Zr4AuAg (space group P4/mmm)
functional: r²SCAN
density of states within about 0.2 eV of the Fermi level: 0.488 states/eV per atom

beta-SbO2 (space group C2/c), (001) surface plane, film thickness 9.1 Å
functional: PBEsol
work function: 5.41 eV

W2Zr3 (space group Fmmm)
functional: PET-MAD-S 1.6 (machine-learned potential)
volume: 19.9 Å³ per atom

AuBa2O2I (space group R-3m), (11-20) surface plane, film thickness 8.7 Å
functional: sX-LDA
ionization energy: 4.97 eV

Nb2ScLuO8 (space group P2)
functional: SevenNet-0 (machine-learned potential)
shear modulus (Hill average): 50.07 GPa
Young's modulus (Hill average): 134.7 GPa
highest zone-centre vibration of the computed cell: 771.0 cm⁻¹
Poisson's ratio (Hill average): 0.345
longitudinal speed of sound in a polycrystal: 5.962 km/s
transverse speed of sound in a polycrystal: 2.902 km/s

YScO3 (space group Pnma), (001) surface, 10.8 Å film
functional: HSE12
electron affinity: 1.50 eV

GaNiRhMn (space group F-43m)
functional: PBEsol
remark: without LO-TO splitting
highest zone-center phonon: 249 cm⁻¹

AlPt5 (space group Cmmm)
functional: PBEsol
bulk modulus: 263 GPa